Simulation summary

r²SCAN+rVV10 predicts that Al4Se3S3 (#1) has a reciprocal of the direction-averaged inverse hole effective mass of 1.157 mₑ and an enthalpy of mixing ΔH_mix from the Cc end members Al2Se3 and Al2S3 of 5.731 meV per atom.

DFT-HSE06 gives BaN6 (#70) a density of 2.983 g/cc, an average distance from each atom to its closest neighbor of 1.409 Å, a cell length a of 6.357 Å, a cell length b of 12.13 Å, a unit-cell parameter c of 12.79 Å and a Ba-site bond length averaged over the 8 nearest neighbours of 2.879 Å. Experiment gives BaN6 (P21/m) a density of 3.22 g/cm³.

PBEsol+DMFT gives BaV2PdO8 (P-3) (-1% biaxial strain in the (11-20) plane) a long-time d-shell moment in the paramagnet (maximum over sites) of 0.036 μ_B and a largest equal-time local magnetic moment of any d shell of 1.107 μ_B.

BEEF-vdW gives Ca3SnSe4 (#221) an effective mass of electrons of 0.10 mₑ.

DFT-HSE06 gives SrCaHg2Sn2 (#156) a formation enthalpy of -0.59 eV/atom.

DFT-HSE06 predicts that Cs2Na3LiF6 (#5) has an effective mass of electrons of 0.52 mₑ.

DFT-HSE06 predicts that In3AlSbAs3 (#8) has a formation enthalpy of -0.36 eV/atom.

WC gives ZrInAl2 (#119) an average volume per atom of 18.7 Å³ per atom.

TM predicts that Pt2S2SeTe (#156) has a density of states within about 0.2 eV of the Fermi energy of 0.208 states/eV per atom.

DFT-HSE06 predicts that KNaAsH (#156) has a lowest optical-branch frequency at the BZ center (negative for an imaginary mode) of 59.30 cm^-1.

DFT-PBEsol predicts that stannite Cu2CdSnS4 (I-42m) has a highest Gamma-point phonon wavenumber of the calculated cell of 338.6 cm^-1.

rVV10 predicts that TaMo3S4Se4 (#156) has a bulk modulus of 53 GPa.

PET-MAD-S 1.6 (machine-learned potential) gives TiIr3O8 (#148) a lowest optical-branch frequency at the BZ center (negative for an imaginary mode) of 155.0 cm^-1.

DFT-r2SCAN predicts that La6Cu3Ni (#38) (remark: doubtful: the cell and its end members may not have kept one structure) has an enthalpy of mixing ΔH_mix from the I4/mmm end members La3Cu2 and La3Ni2 of 0.810 meV per atom.

DFT-r2SCAN predicts that SrMg2Y (#123) has an average volume per atom of 31.9 Å³ per atom.

rVV10 gives GeZr2S3Se3 (#156) (biaxial ε_∥ = -0.75%, (10-10) plane) (remark: without LO-TO splitting) a highest-frequency Γ mode without LO–TO splitting of 318 cm^-1.

optB88-vdW predicts that PtCu2Al (#123) has a density of states within about 0.4 eV of the Fermi energy of 0.349 states/eV per atom.

DFT-PBEsol gives TaNb3C2N2 (#187) a density of states within about 0.2 eV of the Fermi energy of 0.404 states/eV per atom, a modulus of rigidity (Hill average) of 169.1 GPa, a Young's modulus (Voigt–Reuss–Hill average) of 433.2 GPa, an elastic modulus C11 of 589.9 GPa, an elastic modulus C12 of 203.7 GPa and an elastic modulus C13 of 185.2 GPa.

DFT-PBEsol predicts that Ga2Al3P3As2 (#44) has a lowest optical-branch frequency at the BZ center (negative for an imaginary mode) of 77.85 cm^-1, an average ε_∞ of 9.799 and an orientationally averaged refractive index in the long-wavelength limit of 3.130.

DFT-HSE06 gives MgHf3C (#221) a density of states within about 0.2 eV of the Fermi energy of 0.341 states/eV per atom.

vdW-DF2 predicts that FeIr7 (#225) (remark: not the ground state) has a spin polarization P close to the Fermi level of 17.41 % and a maximum site-projected spin moment of 2.918 μ_B.

HSE06+D3(BJ) gives CH2N4 (#1) (under 2 GPa) an average volume per atom of 9.4 Å³ per atom.

DFT-r2SCAN gives EuLiSF (#129) a lowest optical-branch frequency at the BZ center (negative for an imaginary mode) of 82.45 cm^-1.

DFT-HSE06 predicts that Pd3AuSn2 (#164) has a calculated energy gap of 0.00 eV.